DFT results

[HSE06 on r²SCAN geometries] amorphous In-Zn oxide (In:Zn = 1:1), O atom (bonded to 3 In and 1 Zn; 2.93 Å from the defect) at an O vacancy holding one H (charge +1; as H on metal; the missing O was bonded to 2 In and 2 Zn; nearest metals Zn at 1.9 Å, In at 2.1 Å, Zn at 2.6 Å, In at 3.0 Å and In at 3.6 Å) (remark: such values missed their lab check; a learned potential made the glass; the sign means little, as η is near 1): oxygen-17 quadrupolar coupling C_Q = -2.23 MHz
[DFT (r2SCAN)] glassy Ga2O3, O atom (bonded to 3 Ga; 3.22 Å from the defect) at an O vacancy (charge +2; the missing O was bonded to 3 Ga; nearest metals Ga at 2.0 Å, Ga at 2.2 Å, Ga at 2.6 Å, Ga at 3.1 Å and Ga at 3.4 Å) (remark: such values missed their lab check; a learned potential made the glass): oxygen-17 quadrupolar coupling C_Q = 6.15 MHz, EFG asymmetry parameter η = 0.48
[DFT (r2SCAN)] In-Zn-O in the amorphous phase (In:Zn at. ratio 1:3), O atom (bonded to 1 In and 3 Zn; 2.91 Å from the defect) at an O vacancy with one H 3.4 Å away (charge -1; as H on metal; the missing O was bonded to 3 In and 1 Zn; the metals nearest to the vacant site are In at 1.7 Å, Zn at 2.0 Å, Zn at 2.2 Å, Zn at 2.7 Å and Zn at 3.0 Å) (remark: such values missed their lab check; a learned potential made the glass; it may ionize in a larger cell; metals trap two of the electrons, and in HSE06 such forms are almost never as stable as charge +1; the sign means little, as η is near 1): oxygen-17 quadrupolar coupling C_Q = -2.39 MHz, EFG asymmetry parameter η = 0.99
[r²SCAN with semicore states] In-Zn-O in the amorphous phase (In:Zn at. ratio 5:1), O atom (bonded to 4 In at 2.12 to 2.54 Å), quenched structure 5, no defects (remark: such values missed their lab check; a learned potential made the glass): oxygen-17 quadrupolar coupling C_Q = 2.95 MHz
[r²SCAN with semicore states] In-Ga-O in the amorphous phase (In:Ga at. ratio 1:1), O atom (bonded to 1 In and 2 Ga at 1.84 to 2.15 Å), quenched structure 5, no defects (remark: such values missed their lab check; a learned potential made the glass): oxygen-17 quadrupolar coupling C_Q = 5.24 MHz
[HSE06 on r²SCAN geometries] amorphous 1:1:4 indium-gallium-zinc oxide, O atom (bonded to 1 Ga and 2 Zn; 3.72 Å from the defect) at interstitial H (charge -1; as a hydroxyl; nearest metals Ga at 2.5 Å, Zn at 2.6 Å, Zn at 2.6 Å, Zn at 2.9 Å and Ga at 2.9 Å) (remark: such values missed their lab check; a learned potential made the glass; it may ionize in a larger cell; metals trap two of the electrons, and in HSE06 such forms are almost never as stable as charge +1): oxygen-17 quadrupolar coupling C_Q = 4.38 MHz
[LAK on r²SCAN geometries] a-InGaZnO4 (cooling rate 3 K/ps), O atom (bonded to 1 In, 1 Ga and 1 Zn; 3.37 Å from the defect) at an O vacancy (charge +2; the missing O was bonded to 2 In and 1 Ga; nearest metals In at 2.0 Å, Ga at 2.1 Å, Ga at 2.5 Å, In at 2.7 Å and Ga at 3.3 Å) (remark: such values missed their lab check; a learned potential made the glass): oxygen-17 quadrupolar coupling C_Q = 3.97 MHz
[LAK on r²SCAN geometries] amorphous 3:1:2 indium-gallium-zinc oxide, O atom (bonded to 2 In, 1 Ga and 1 Zn; 3.30 Å from the defect) at an O vacancy with one H 3.3 Å away (charge -1; as H on metal; the missing O was bonded to 3 In and 1 Zn; the metals nearest to the vacant site are In at 1.7 Å, In at 2.1 Å, In at 2.5 Å, In at 2.7 Å and Zn at 3.7 Å) (remark: such values missed their lab check; a learned potential made the glass; it may ionize in a larger cell; metals trap two of the electrons, and in HSE06 such forms are almost never as stable as charge +1): oxygen-17 quadrupolar coupling C_Q = 3.08 MHz
[LAK on r²SCAN geometries] amorphous 2:1:3 indium-gallium-zinc oxide, O atom (bonded to 1 In and 3 Zn at 1.94 to 2.19 Å), quenched structure 6, no defects (remark: such values missed their lab check; a learned potential made the glass): oxygen-17 quadrupolar coupling C_Q = 1.20 MHz
[HSE06 on r²SCAN geometries] amorphous In-Ga-Zn oxide (In:Ga:Zn = 1:4:1), O atom (of a hydroxyl; neighbours Ga at 1.87 Å (which has 4 O), In at 2.24 Å (6 O), Zn at 2.49 Å (4 O); H at 0.973 Å; 0.97 Å from the defect) at interstitial H (charge +1; as a hydroxyl; nearest metals Ga at 2.3 Å, Ga at 2.6 Å, In at 2.7 Å, Zn at 3.0 Å and Ga at 3.2 Å) (remark: such values missed their lab check; a learned potential made the glass; the sign means little, as η is near 1): oxygen-17 quadrupolar coupling C_Q = -5.19 MHz, EFG asymmetry parameter η = 0.95
[HSE06 on r²SCAN geometries] amorphous In-Zn oxide (In:Zn = 2:1), O atom (bonded to 3 In and 1 Zn; 3.18 Å from the defect) at two interstitial H from a split H2 (charge 0; as one H on metal and a hydroxyl; the metals nearest to either H are Zn at 1.6 Å, Zn at 2.4 Å, In at 2.5 Å, Zn at 2.6 Å and In at 2.7 Å) (remark: such values missed their lab check; a learned potential made the glass): oxygen-17 quadrupolar coupling C_Q = 2.94 MHz
[HSE06 on r²SCAN geometries] Ga-Zn-O in the amorphous phase (Ga:Zn at. ratio 1:2), O atom (bonded to 1 Ga and 3 Zn; 2.87 Å from the defect) at an O vacancy holding one H (charge +1; as H on metal; the missing O was bonded to 1 Ga and 3 Zn; nearest metals Ga at 1.8 Å, Zn at 2.0 Å, Zn at 2.3 Å, Zn at 3.1 Å and Ga at 3.4 Å) (remark: such values missed their lab check; a learned potential made the glass; includes a lasting rearrangement of the glass): oxygen-17 quadrupolar coupling C_Q = -3.04 MHz
[r²SCAN with semicore states] Ga-Zn-O in the amorphous phase (Ga:Zn at. ratio 2:1), O atom (bonded to 1 Ga and 2 Zn at 1.81 to 1.93 Å), quenched structure 6, no defects (remark: such values missed their lab check; a learned potential made the glass): oxygen-17 quadrupolar coupling C_Q = 5.10 MHz
[DFT (r2SCAN)] amorphous In-Ga oxide (In:Ga = 1:2), O atom (bonded to 2 In and 1 Ga; 2.34 Å from the defect) at an O vacancy (charge +2; the missing O was bonded to 2 In and 1 Ga; nearest metals In at 2.1 Å, Ga at 2.2 Å, In at 2.5 Å, In at 2.9 Å and In at 3.1 Å) (remark: such values missed their lab check; a learned potential made the glass; includes a lasting rearrangement of the glass): oxygen-17 quadrupolar coupling C_Q = 5.73 MHz, EFG asymmetry parameter η = 0.31
[LAK on r²SCAN geometries] amorphous 2:1:2 indium-gallium-zinc oxide, O atom (bonded to 3 In at 2.10 to 2.18 Å), quenched structure 5, no defects (remark: such values missed their lab check; a learned potential made the glass): oxygen-17 quadrupolar coupling C_Q = 3.68 MHz
[HSE06 on r²SCAN geometries] amorphous 5:1:6 indium-gallium-zinc oxide, O atom (bonded to 3 In; to 4 In without the defect; 3.89 Å from the defect) at an O vacancy holding two H (charge +2; as one H on metal and a hydroxyl; the missing O was bonded to 1 In and 2 Zn; nearest metals Zn at 1.9 Å, Zn at 2.0 Å, In at 2.2 Å, Zn at 2.7 Å and Zn at 3.1 Å) (remark: such values missed their lab check; a learned potential made the glass): oxygen-17 quadrupolar coupling C_Q = 3.83 MHz
[HSE06 on r²SCAN geometries] In-Zn-O in the amorphous phase (In:Zn at. ratio 1:5), O atom (bonded to 2 In and 2 Zn; 3.80 Å from the defect) at an O vacancy holding one H (charge +1; as H on metal; the missing O was bonded to 4 Zn; nearest metals Zn at 1.9 Å, Zn at 2.0 Å, Zn at 2.1 Å, Zn at 3.1 Å and Zn at 3.1 Å) (remark: such values missed their lab check; a learned potential made the glass): oxygen-17 quadrupolar coupling C_Q = -3.38 MHz
[LAK on r²SCAN geometries] In-Ga-O in the amorphous phase (In:Ga at. ratio 2:1), O atom (of a hydroxyl; neighbours In at 2.17 Å (which has 6 O), In at 2.20 Å (6 O), In at 2.27 Å (6 O); H at 0.974 Å; 0.97 Å from the defect) at an O vacancy holding two H (charge +2; as one H on metal and a hydroxyl; the missing O was bonded to 1 In and 2 Ga; nearest metals Ga at 2.0 Å, Ga at 2.1 Å, In at 2.4 Å, In at 3.0 Å and Ga at 3.7 Å) (remark: such values missed their lab check; a learned potential made the glass): oxygen-17 quadrupolar coupling C_Q = -5.97 MHz, EFG asymmetry parameter η = 0.33
[DFT (r2SCAN)] In-Zn-O in the amorphous phase (In:Zn at. ratio 1:2), O atom (bonded to 3 In and 1 Zn; 2.37 Å from the defect) at an O vacancy with two H 4.1 and 4.2 Å away (charge 0; as two H on metals; the missing O was bonded to 4 In; the metals nearest to the vacant site are In at 2.3 Å, In at 2.6 Å, In at 2.6 Å, In at 2.8 Å and Zn at 3.0 Å) (remark: such values missed their lab check; a learned potential made the glass): oxygen-17 quadrupolar coupling C_Q = 2.92 MHz, EFG asymmetry parameter η = 0.28
[HSE06 on r²SCAN geometries] amorphous In-Ga-Zn oxide (In:Ga:Zn = 4:1:1), O atom (bonded to 4 In and 1 Zn; 3.19 Å from the defect) at an O vacancy holding one H (charge +1; as H on metal; the missing O was bonded to 4 In; nearest metals In at 2.1 Å, In at 2.2 Å, In at 2.3 Å, In at 2.8 Å and In at 3.8 Å) (remark: such values missed their lab check; a learned potential made the glass; the sign means little, as η is near 1): oxygen-17 quadrupolar coupling C_Q = -1.02 MHz
[r²SCAN with semicore states] In-Ga-O in the amorphous phase (In:Ga at. ratio 1:5), O atom (bonded to 3 Ga at 1.83 to 1.95 Å), quenched structure 4, no defects (remark: such values missed their lab check; a learned potential made the glass): oxygen-17 quadrupolar coupling C_Q = 5.44 MHz
[HSE06 on r²SCAN geometries] amorphous 2:3:1 indium-gallium-zinc oxide, O atom (bonded to 2 Ga and 1 Zn; 2.74 Å from the defect) at interstitial H (charge -1; as H on metal; nearest metals Ga at 1.6 Å, Ga at 2.3 Å, Ga at 2.5 Å, Ga at 2.7 Å and Ga at 3.0 Å) (remark: such values missed their lab check; a learned potential made the glass; usually not the lowest form at this charge): oxygen-17 quadrupolar coupling C_Q = 5.06 MHz
[HSE06 on r²SCAN geometries] amorphous 3:2:1 indium-gallium-zinc oxide, O atom (bonded to 1 In and 2 Ga; 2.66 Å from the defect) at an O vacancy holding one H (charge +1; as H on metal; the missing O was bonded to 1 In, 1 Ga and 2 Zn; nearest metals In at 2.0 Å, Zn at 2.1 Å, Zn at 2.3 Å, Ga at 2.5 Å and In at 3.6 Å) (remark: such values missed their lab check; a learned potential made the glass; includes a lasting rearrangement of the glass; the sign means little, as η is near 1): oxygen-17 quadrupolar coupling C_Q = 5.13 MHz
[LAK on r²SCAN geometries] amorphous 3:1:1 indium-gallium-zinc oxide, O atom (bonded to 3 In and 1 Zn; 2.70 Å from the defect) at an O vacancy (charge 0; the missing O was bonded to 3 In; nearest metals In at 1.7 Å, In at 1.9 Å, In at 2.0 Å, In at 3.6 Å and Zn at 3.7 Å) (remark: such values missed their lab check; a learned potential made the glass): oxygen-17 quadrupolar coupling C_Q = 3.75 MHz
[LAK on r²SCAN geometries] amorphous 1:1:2 indium-gallium-zinc oxide, O atom (bonded to 4 Zn; 2.91 Å from the defect) at an O vacancy holding two H (charge +2; as one H on metal and a hydroxyl; the missing O was bonded to 1 In, 1 Ga and 2 Zn; nearest metals Zn at 2.0 Å, Zn at 2.0 Å, In at 2.2 Å, Ga at 2.4 Å and Zn at 3.4 Å) (remark: such values missed their lab check; a learned potential made the glass): oxygen-17 quadrupolar coupling C_Q = 2.74 MHz
[LAK on r²SCAN geometries] amorphous In-Ga oxide (In:Ga = 3:1), O atom (bonded to 1 In and 2 Ga at 1.93 to 2.04 Å), defect-free, quenched sample 5 (remark: such values missed their lab check; a learned potential made the glass): oxygen-17 quadrupolar coupling C_Q = 4.83 MHz
[LAK on r²SCAN geometries] amorphous 1:3:6 indium-gallium-zinc oxide, O atom (bonded to 2 Ga and 1 Zn; 2.75 Å from the defect) at an O vacancy holding one H (charge -1; as H on metal; the missing O was bonded to 1 Ga and 3 Zn; nearest metals Zn at 1.5 Å, Ga at 1.7 Å, Zn at 2.0 Å, Zn at 2.3 Å and Ga at 3.4 Å) (remark: such values missed their lab check; a learned potential made the glass; metals trap two of the electrons, and in HSE06 such forms are almost never as stable as charge +1): oxygen-17 quadrupolar coupling C_Q = 5.33 MHz
[DFT (r2SCAN)] amorphous 10:1:1 indium-gallium-zinc oxide, O atom (bonded to 3 In and 1 Zn; 2.95 Å from the defect) at an O vacancy with one H 3.3 Å away (charge -1; as H on metal; the missing O was bonded to 2 Ga and 1 Zn; the metals nearest to the vacant site are Ga at 1.6 Å, In at 2.0 Å, Ga at 2.2 Å, Zn at 3.3 Å and In at 3.7 Å) (remark: such values missed their lab check; a learned potential made the glass; it may ionize in a larger cell; metals trap two of the electrons, and in HSE06 such forms are almost never as stable as charge +1; includes a lasting rearrangement of the glass): oxygen-17 quadrupolar coupling C_Q = -1.33 MHz, EFG asymmetry parameter η = 0.61
[HSE06 on r²SCAN geometries] amorphous 1:2:1 indium-gallium-zinc oxide, O atom (of a hydroxyl; neighbours Ga at 1.93 Å (which has 5 O), Ga at 1.94 Å (4 O); H at 0.970 Å; 0.97 Å from the defect) at interstitial H (charge +1; as a hydroxyl; nearest metals Ga at 2.5 Å, Ga at 2.5 Å, Zn at 2.9 Å, In at 3.0 Å and In at 3.9 Å) (remark: such values missed their lab check; a learned potential made the glass): oxygen-17 quadrupolar coupling C_Q = 7.80 MHz, EFG asymmetry parameter η = 0.76
[DFT (r2SCAN)] Ga-Zn-O in the amorphous phase (Ga:Zn at. ratio 5:1), O atom (neighbours Ga at 1.91 Å (which has 4 O), Ga at 1.92 Å (4 O), Ga at 1.95 Å (5 O); 1.63 Å from the defect) at an O vacancy (charge +2; the missing O was bonded to 2 Ga and 1 Zn; nearest metals Ga at 1.8 Å, Zn at 2.4 Å, Ga at 2.5 Å, Ga at 3.2 Å and Ga at 3.5 Å) (remark: such values missed their lab check; a learned potential made the glass): oxygen-17 quadrupolar coupling C_Q = 5.97 MHz, EFG asymmetry parameter η = 0.07
[LAK on r²SCAN geometries] glassy In2O3, O atom (bonded to 4 In; 2.54 Å from the defect) at an O vacancy (charge +2; the missing O was bonded to 4 In; nearest metals In at 2.2 Å, In at 2.6 Å, In at 2.7 Å, In at 2.8 Å and In at 3.6 Å) (remark: such values missed their lab check; a learned potential made the glass; includes a lasting rearrangement of the glass): oxygen-17 quadrupolar coupling C_Q = -1.62 MHz